First-principles data

G₀W₀@r2SCAN run on hafnium silicon telluride (space group P4/nmm) finished: narrowing of the bands at the Fermi level by G0W0 from r2SCAN = -5 %, occupied bandwidth by G0W0 from r2SCAN = 13.16 eV, quasiparticle weight Z at the Fermi level by G0W0 from r2SCAN = 0.717
G₀W₀@r2SCAN run on Ba4SI3 (space group P2/c) finished: narrowing of the bands at the Fermi level by G0W0 from r2SCAN = 2 %, occupied bandwidth by G0W0 from r2SCAN = 1.06 eV, quasiparticle weight Z at the Fermi level by G0W0 from r2SCAN = 0.669
G₀W₀@r2SCAN run on SrTa4O6 (space group P4/mmm) finished: narrowing of the bands at the Fermi level by G0W0 from r2SCAN = -1 %, occupied bandwidth by G0W0 from r2SCAN = 10.10 eV, quasiparticle weight Z at the Fermi level by G0W0 from r2SCAN = 0.662
G₀W₀@r2SCAN run on ScTa2O6 (space group P321) finished: narrowing of the bands at the Fermi level by G0W0 from r2SCAN = -2 %, occupied bandwidth by G0W0 from r2SCAN = 0.47 eV, quasiparticle weight Z at the Fermi level by G0W0 from r2SCAN = 0.587
G₀W₀@r2SCAN run on TlSe-type InGaSe2 finished: narrowing of the bands at the Fermi level by G0W0 from r2SCAN = -25 %, occupied bandwidth by G0W0 from r2SCAN = 7.49 eV, quasiparticle weight Z at the Fermi level by G0W0 from r2SCAN = 0.748
G₀W₀@r2SCAN run on SnAsTe3 (space group R3m) finished: narrowing of the bands at the Fermi level by G0W0 from r2SCAN = 0.00 %, occupied bandwidth by G0W0 from r2SCAN = 7.65 eV, quasiparticle weight Z at the Fermi level by G0W0 from r2SCAN = 0.724
G₀W₀@r2SCAN run on CaBi3O7 (space group Pnma) finished: narrowing of the bands at the Fermi level by G0W0 from r2SCAN = -11 %, occupied bandwidth by G0W0 from r2SCAN = 5.84 eV, quasiparticle weight Z at the Fermi level by G0W0 from r2SCAN = 0.552
G₀W₀@r2SCAN run on Li4Ba3Bi4 (space group Immm) finished: narrowing of the bands at the Fermi level by G0W0 from r2SCAN = -12 %, occupied bandwidth by G0W0 from r2SCAN = 3.47 eV, quasiparticle weight Z at the Fermi level by G0W0 from r2SCAN = 0.684
G₀W₀@r2SCAN run on CaHf4Se8 (space group R-3m) finished: narrowing of the bands at the Fermi level by G0W0 from r2SCAN = 0.00 %, occupied bandwidth by G0W0 from r2SCAN = 0.69 eV, quasiparticle weight Z at the Fermi level by G0W0 from r2SCAN = 0.652
G₀W₀@r2SCAN run on Mg5SbI4 (space group I4/m) finished: narrowing of the bands at the Fermi level by G0W0 from r2SCAN = 1 %, occupied bandwidth by G0W0 from r2SCAN = 1.66 eV, quasiparticle weight Z at the Fermi level by G0W0 from r2SCAN = 0.691
G₀W₀@r2SCAN run on BaCdBi2 (space group I4/mmm) finished: narrowing of the bands at the Fermi level by G0W0 from r2SCAN = -6 %, occupied bandwidth by G0W0 from r2SCAN = 4.92 eV, quasiparticle weight Z at the Fermi level by G0W0 from r2SCAN = 0.703
G₀W₀@r2SCAN run on Rb2Sb3Te6 (space group C2/m) finished: narrowing of the bands at the Fermi level by G0W0 from r2SCAN = -1 %, occupied bandwidth by G0W0 from r2SCAN = 4.73 eV, quasiparticle weight Z at the Fermi level by G0W0 from r2SCAN = 0.652